Simulation summary

Within MACE-MPA-0 (machine-learned potential), Co2Ni5Pd (#6) is found to have a volume of 12 Å3/atom.
An ultrathin sheet of ZrSnSe4 was studied in DFT (PBEsol) (remark: doubtful), where its work function Φ equals 5.8 eV.
Antimony on the silicon site (SbSi) (site 2 of 4) in TiNi3Si8 (#12) (1 in 24) was studied in DFT (PBEsol), where its energy of substitution equals 1.9 eV.
Ti4AuIn3(110) (#123) (8.3 Å film) was studied in DFT (PBEsol), where its work function Φ equals 4.2 eV.